DFT results

r2SCAN+rVV10 predicts that (0001)-oriented wurtzite Al0.67Sc0.33N between short-circuited titanium-terminated TiN(111) electrodes (8 cation planes thick, ordered alloy with zigzag chains of the rarer cation, rock-salt TiN strained to fit the film, abrupt single-domain model, with 1/3 H added for each outermost cation at its top interface, polarized toward the top interface, at the interface that the polarization points away from) (remark: not checked against measurements; the electrode is strained by up to 5.6%) has a vertical distance between the outermost film cations and the electrode's surface plane of 2.46 angstrom, a first-layer buckling of the electrode of 0.08 angstrom, a Bader charge summed over the near half of the electrode, per interface area of 5.79 e/nm², a mean N Bader charge (outermost N sites of the film) of -2.18 e and a height of the film's outermost N atom relative to its last cation plane of 0.85 angstrom.